Simulation summary

transition-state theory on rev-vdW-DF2//r2SCAN+rVV10 gives the reaction [C6H5N]H* + HfCl4 → [C6H5N]HfCl3* + HCl at a full inhibitor layer of aniline (bound by aniline → C6H6N* + ½ H2; 4.5 per nm²), less one molecule per cell, on clean TiN(100) (1.78 nm² supercell, gas pressure 10 Pa) (remark: not checked against measurements; from a constrained structure, not a true saddle; the products lie above the transition state; with estimated vibrations) a common logarithm of the forward reaction rate coefficient (per second, from the adsorbed state) at 250 °C of 0.8.

DFT-PBEsol gives the S_W substitutional defect at the (103) symmetric [010]-tilt grain boundary in C11b WSi$_{2}$ (solute coverage of one atom per 1.00 nm²) (remark: not checked against measurements) a free-surface minus interface segregation energy per solute atom (Rice-Wang, negative = embrittling), with the most stable site on either fracture surface of -4.93 eV.

PW6B95-D3(BJ)//ωB97X-D3(BJ) gives the gas-phase reaction Hf(MeCp)2(CH3)2 + Si(NH2)4 → Hf(NHSi(NH2)3)(MeCp)2(CH3) + CH4 (second reactant: a molecular model of an amino group; surface modeled: silicon nitride) (remark: not checked against measurements) an enthalpy change of the reaction at 298 K of -120.1 kJ/mol.

DD-r2SCAN gives a H interstitial next to La incorporated on the Hf sublattice in baddeleyite-type hafnium oxide (N↑ − N↓ equivalent to 1 μB at q = +1 and 0 μB at q = 0, higher-lying local minimum at q = 0) (remark: from an extrapolated curve; such values missed their lab check) an E$_{rel}$ (q = +1, from the q = 0 geometry) of 1.20 eV and a HR factor, q = +1, starting at the q = 0 geometry of 39.

DFT-r2SCAN predicts that an O atom (bonded to 1 In and 3 Ga; to 3 Ga without the defect; 3.13 Å from the defect) at interstitial H (charge -1; as a hydroxyl; nearest metals Ga at 2.5 Å, Ga at 2.6 Å, Ga at 2.6 Å, In at 2.9 Å and In at 2.9 Å) in amorphous mixed oxide of indium, gallium and zinc in the atomic proportions 2:3:1 (remark: such values missed their lab check; a learned potential made the glass; it may ionize in a larger cell; metals trap two of the electrons, and in HSE06 such forms are almost never as stable as charge +1) has an oxygen-17 quadrupolar coupling C_Q of 2.95 MHz and a quadrupole asymmetry parameter η of 0.40.

RPBE//rev-vdW-DF2 predicts that SiCl2(CH3)2 adsorbed on Ru(0001) (remark: the same calculation in rev-vdW-DF2 missed its lab check) has a binding energy to the surface (negative if bound) of 0.47 eV and an E$_{f}$ (vs. CH$_{4}$(g), SiH$_{4}$(g), HCl(g), H$_{2}$(g)) of -0.54 eV.

DFT-r2SCAN predicts that amorphous InGaZnO$_{4}$ containing an H_i defect (q = -1, H–In = 1.89 and 1.98 Å, nearest O at 2.57 Å from H) (remark: a learned potential made the glass; this method's wavenumbers just missed their lab check) has a maximum harmonic vibrational wavenumber of H of 1342 cm^-1 and a q$_{Bader}$(H) of -0.41 e.

LAK gives antiperovskite AuCa$_{3}$N (relaxed using the r2SCAN functional) an average carrier speed at the Fermi level of 5.40 ×10⁵ m/s.

r2SCAN+rVV10 gives a Pca2_1 Hf$_{0.5}$Zr$_{0.5}$O$_{2}$ (101) slab in vacuum (4 cation layers) (c-axis polarization, alternating hafnium and zirconium planes, uncovered surfaces) (remark: not checked against measurements) an avg. bond length (cation layer no. 1 from the +P surface) of 2.062 Å, an avg. bond length (cation layer no. 2 from the +P surface) of 2.128 Å, an avg. bond length (cation layer no. 3 from the +P surface) of 2.120 Å and an avg. bond length (cation layer no. 4 from the +P surface) of 2.055 Å.

DFT-HSE06 predicts that Zn on Si's site in 4H-SiC (space group P63mc) (4H polytype, charge -1, spin 1/2, on the hexagonal site of Si, about Cs symmetry, nucleus: C with 4 Si at 1.89 to 1.90 Å, 2.93 Å from the atom with the most spin, mean of 2 alike) has an A$_{iso}$(¹³C) of 11.2 MHz, an anisotropic ¹³C HFC A$_{aniso}$ (A∥ = A$_{iso}$ + 2A_aniso) of 6.04 MHz, a ∫(ρ↑ − ρ↓) dV over the atom's Voronoi cell of 0.053 electrons, a s-projected spin magnetization within the atom's PAW sphere of 0.003 electrons and a PAW-sphere p spin population of the atom of 0.033 electrons.

rev-vdW-DF2 with HSE06 band edges predicts that Zn incorporated on the Mo sublattice in 2H-molybdenum disulfide (space group P6$_{3}$/mmc) (μ$_{i}$ = μ$_{i}$(pure element) for every species) (remark: not checked against measurements) has a formation energy with the Fermi level at midgap of 4.83 eV and a q minimizing the formation energy E$_{f}$(q) at E$_{F}$ = E$_{g}$/2 above the VBM of -1 e.

r2SCAN-D4//ωB97X-D3(BJ) predicts that the exit-channel complex of the gas-phase Rh(CH$_{2}$CHCH$_{2}$)$_{3}$ + AlH$_{3}$ → RhH(CH$_{2}$CHCH$_{2}$)$_{2}$ + AlH$_{2}$(CH$_{2}$CHCH$_{2}$) ligand exchange (S = 0) (remark: not checked against measurements) has a 298 K enthalpy referenced to the isolated reactants of -157.0 kJ/mol.

DFT-HSE06 gives interstitial Ni diffusion in beta-gallium oxide (space group C2/m) (path: the lowest for long-range travel along one line, charge +1) (remark: a rival form or path lies close; the supercell may bias an open shell's anisotropy; not checked against measurements) a lowest eigenvalue of the saddle-point elastic dipole tensor relative to the orientation-averaged ground state (positive for lattice expansion) of -4.4 eV, a middle eigenvalue of ΔP = P$_{saddle}$ − ⟨P$_{ground}$ state⟩, with ⟨ ⟩ the average over orientations (positive for lattice expansion) of -1.1 eV and a maximum eigenvalue of the elastic dipole difference P$_{saddle}$ − ⟨P$_{gs}$⟩, with ⟨ ⟩ the average over orientations (positive = expansive) of 3.6 eV.

PBE0-D3(BJ)//ωB97X-D3(BJ) predicts that the gas-phase dissociative ionization e⁻ + InHI → InI + H⁺ + 2 e⁻ (remark: not checked against measurements) has a thermochemical reaction threshold ΔE(0 K) of 14.50 eV.

PBEsol at r2SCAN's lattice gives a native Si interstitial next to a substitutional Ge atom in Si (silicon) (q = 0, point group Cs) a length of the defect's shortest silicon–silicon bond in a supercell of 64 sites with one k-point of 2.319 Å.

scalar-relativistic CCSD(T) predicts that an isolated neutral Se–Xe atom pair (lowest-energy state found, with respect to the isolated atoms) (remark: not checked against measurements) has a pair potential V(r) at r = 0.8 Å of 556.3 eV, a pair potential V(r) at r = 0.9 Å of 347.7 eV, a pair potential V(r) at r = 1 Å of 226.4 eV, a pair potential V(r) at r = 1.1 Å of 152.3 eV, a pair potential V(r) at r = 1.2 Å of 104.3 eV and a pair potential V(r) at r = 1.3 Å of 71.69 eV.

a collision-limit estimate on ωB97M(2)//PBE0-D3(BJ) predicts that the gas-phase reaction MoCl5(NCMe) → MoCl5 + MeCN (NCMe: acetonitrile) (remark: not checked against measurements) has a log₁₀ of the upper-bound high-pressure-limit rate coefficient in s⁻¹ at 200 °C of 10.6, a log₁₀ of the upper-bound high-pressure-limit rate coefficient in s⁻¹ at 300 °C of 11.9 and a log₁₀ of the upper-bound high-pressure-limit rate coefficient in s⁻¹ at 400 °C of 12.7.

r2SCAN+rVV10//rev-vdW-DF2 predicts that the reaction TiCpCl3(g) + 5 AlH3(N(CH3)3)(g) → Al3Ti(s) + AlCp(g) + AlCl3(g) + 5 N(CH3)3(g) + 15/2 H2(g) (remark: this method missed its lab check, putting depositions too far uphill) has a ZPE-uncorrected reaction energy (electronic energies only) of 1.45 eV, a Δ$_{r}$G at 200 °C, p$_{i}$ = 1 bar for every gas of -3.81 eV, a Δ$_{r}$G at 300 °C, p$_{i}$ = 1 bar for every gas of -4.82 eV and a Δ$_{r}$G at 400 °C, p$_{i}$ = 1 bar for every gas of -5.83 eV.

ωB97M-V//ωB97X-D3(BJ) gives the gas-phase ion-pair formation e⁻ + HfF(NMe2) → Hf(NMe2)⁺ + F⁻ + e⁻ (remark: not checked against measurements) a thermochemical reaction threshold ΔE(0 K) of 9.38 eV.

LAK on r2SCAN geometries predicts that a Zn atom (bonded to 4 O; 3.92 Å from the defect) at interstitial H (charge -1; as a hydroxyl; nearest metals Zn at 2.4 Å, Zn at 2.4 Å, Ga at 2.5 Å, Zn at 2.6 Å and Ga at 2.8 Å) in amorphous In-Ga-Zn oxide (In:Ga:Zn = 4:2:3) (remark: such values missed their lab check; a learned potential made the glass; it may ionize in a larger cell; metals trap two of the electrons, and in HSE06 such forms are almost never as stable as charge +1) has a QCC C_Q for Zn-67 of 20.3 MHz.

RPBE on rescaled r2SCAN geometries predicts that Br trapped at a vacancy of Al in NiAl (space group Pm-3m) (Br next to 8 Ni and 6 Al, including the vacancy's formation, Br taken from Br2 gas, removed Al referred to the pure element) (remark: not checked against measurements) has an energy of solution ΔE$_{sol}$ (ZPE not included) of 4.27 eV and a heat of solution with the ZPE correction calculated in r2SCAN of 4.28 eV.

DFT (LDA) gives a bilayer of WSSe (Se-W-S from the bottom) on MoSSe (S-Mo-Se from the bottom) sliding from AbA BaB to AbA CbC stacking (bottom-up stacking notation, uppercase anions, strained into a commensurate 1×1 cell) (remark: not checked against measurements) a lattice parameter of 3.186 Å, a change in the electrostatic potential offset (upper vacuum plateau minus lower) of -7.8 mV, a switchable 2D polarization (half the absolute change in out-of-plane dipole moment per unit area) of 0.035 pC/m, a sliding energy barrier from AbA BaB stacking of 41.85 meV per unit cell, an areal energy barrier for lateral sliding out of the AbA BaB stacking order of 4.760 meV/Å^2 and an energy barrier E$_{b}$ for sliding away from the AbA CbC registry of 0.75 meV per unit cell.

transition-state theory on rev-vdW-DF2//r2SCAN+rVV10 predicts that the etch step (*NH)2(*O)SiF + HF(g) + NH3(g) → (*NH)(*O)SiF2 + *NH2 + NH3(g) (HF breaking the Si-N back bond, with NH3 as the proton's relay) on amorphous Si$_{2}$N$_{2}$O surface with 1.7 NH$_{2}$/nm², 3.4 OH/nm² and 3.4 NH/nm² (reactant geometry at the Si center: r(Si-F) = 1.59 Å, r(Si-O) = 1.64 Å, r(Si-N) = 1.69, 1.71 Å, the 1.71 Å bond dissociates, in-plane cell area 1.18 nm²) (remark: r2SCAN+rVV10 missed its lab check on barriers; its edge-sharing tetrahedra may be unusually reactive; one patch of a glass that a learned potential made; one site of one small amorphous model; the surface is metastable, as it has a lower form) has a common logarithm of the rate coefficient in s⁻¹ for crossing the barrier from the adsorbed state at 25 °C of 5.2, a common logarithm of the rate coefficient in s⁻¹ for crossing the barrier from the adsorbed state at 250 °C of 7.8 and a common logarithm of the rate coefficient in s⁻¹ for crossing the barrier from the adsorbed state at 600 °C of 9.2.

DFT-r2SCAN gives a Zn atom (bonded to 5 O; 3.78 Å from the defect) at an O vacancy holding one H (charge -1; as H on metal; the missing O was bonded to 2 In and 2 Zn; nearest metals Zn at 1.8 Å, In at 2.0 Å, In at 2.3 Å, Zn at 2.4 Å and Zn at 3.3 Å) in a-In-Zn-O (cation ratio In:Zn = 1:3) (remark: not checked against measurements; a learned potential made the glass; it may ionize in a larger cell; metals trap two of the electrons, and in HSE06 such forms are almost never as stable as charge +1; without the cell's charged background, about 0.2 eV higher per unit of positive charge; with the core hole its sign may differ) a Zn 1s binding energy shift without final-state effects, relative to the Zn average in the defect-free film of 0.09 eV and a defect-induced initial-state shift in the Zn 1s binding energy of the same atom of 0.16 eV.

LAK on r2SCAN geometries predicts that an In atom (neighbours O at 2.10, 2.13, 2.13, 2.16 and 2.27 Å; nearest metal Ga at 3.26 Å; 5.17 Å from the defect) at an O vacancy (charge +1; the missing O was bonded to 1 Ga and 2 Zn; nearest metals Zn at 1.6 Å, Ga at 2.0 Å, Zn at 2.2 Å, Ga at 3.2 Å and In at 3.6 Å) in amorphous mixed oxide of indium, gallium and zinc in the atomic proportions 1:4:1 (remark: not checked against measurements; a learned potential made the glass; the isotropic part lacks core polarization; this form is never the stable one in HSE06) has an isotropic part of the ¹¹⁵In hyperfine tensor of 67.5 MHz, a principal value of A(¹¹⁵In) with the smallest magnitude of 64.4 MHz, a ¹¹⁵In hyperfine coupling tensor principal component (intermediate in magnitude) of 64.8 MHz and a ¹¹⁵In A-tensor principal value (largest by absolute value) of 73.3 MHz.

RPBE + Boltzmann transport predicts that Pd$_{2}$Nb (space group Immm) (remark: the same calculation in r2SCAN missed its lab check) has a ρ$_{ph}$ along the a axis at 295 K of 11.2 μΩ-cm, an electrical resistivity due to phonon scattering at 295 K, current along b of 11.8 μΩ-cm, a ρ$_{ph}$ along the c axis at 295 K of 22.7 μΩ-cm and a direction-averaged phonon-limited resistivity at 295 K of 13.8 μΩ-cm.

rev-vdW-DF2 predicts that an ordered monolayer of the aminosilane C16H37NSi (O-H* + R-SiMe2(NMe2) → O-SiMe2R* + HNMe2, R = dodecyl) on α-SiO$_{2}$(0001) (quartz) bearing 9.7 geminal Si-OH groups per nm² (remark: not checked against measurements; a small difference, which magnifies errors) has a differential reaction energy per molecule from 1.95 to 2.44 molecules/nm² (negative = favorable) of -1.1 eV and a differential reaction energy per molecule from 2.44 to 3.25 molecules/nm² (negative = favorable) of -0.1 eV.

HSE06-D3//r2SCAN+rVV10 gives BuSH adsorbed on bare Cu2O(111) (non-dissociative adsorption, θ = 0.81 nm⁻²) (remark: not checked against measurements) a ΔE$_{ads}$ (negative means binding) of -2.00 eV.

rev-vdW-DF2//r2SCAN+rVV10 predicts that the reaction O-H* + Hf(MeCp)2Me(OMe) → O-Hf(MeCp)2(OMe)* + CH4 (Hf(MeCp)2Me(OMe) = methoxo(methyl)bis(methylcyclopentadienyl)hafnium) on amorphous Al2O3 with 7.2 OH per nm² (2.22 nm² cell) (remark: r2SCAN+rVV10 missed its lab check on barriers; includes a rearrangement of the surface; one patch of a glass that a learned potential made; the slab has a lower form) has an activation energy E$_{a}$ referenced to the adsorbed state of 0.62 eV.

rev-vdW-DF2 gives the decomposition of surface-bound SiCl(CH$_{3}$)$_{3}$ to surface-bound Si(CH$_{3}$)$_{3}$ and chlorine adatom on Ir(111) (remark: not checked against measurements) an energy of reaction with all species adsorbed separately of -0.70 eV.

r2SCAN molecular dynamics predicts that the recoil ejection of GeH2 from the surface of Si$_{0.5}$Ge$_{0.5}$(100)-(2×1):H surface (initially one H per dimer atom) with HCl added at a coverage of 4.9 nm⁻² (kick along the outward normal to the group GeH2 as a whole, which has 1 Ge-Si and 1 Ge-Ge bonds to the surface and whose Ge lies 3.36 Å below the highest atom, 1.22 nm² cell at 0 K, one trajectory after a recoil of 5.831 eV) has a largest force drawing GeH$_{2}$ back toward the surface of 3.39 eV/Å, a GeH$_{2}$ rise at max. force of 0.970 Å, a polar ejection angle θ of GeH$_{2}$ at the moment of escape of 28 °, an E$_{∥}$ of GeH$_{2}$ as it clears the surface of 0.05 eV, a kinetic energy of the GeH$_{2}$ group about its centre of mass as it comes free of 0.08 eV and a kinetic energy of the substrate when the GeH$_{2}$ group clears the surface of 0.90 eV.

r2SCAN on r2SCAN+rVV10 geometries gives a surface Rh atom (bonded to 9 Rh, and to Al of the adsorbate; level with the adsorbate-free surface's top heavy atom) beside intact adsorbed AlMe2Cl on bare Rh(111) (coverage 1.01 per nm²) (remark: partly dissociated, with a bond stretched by over 18%; at best metastable, as a reacted form is lower) a Rh Bader charge (ground state) of -0.47 e and an atoms-in-molecules (AIM) charge on Rh with the core vacancy present and its charge counted of -0.50 e.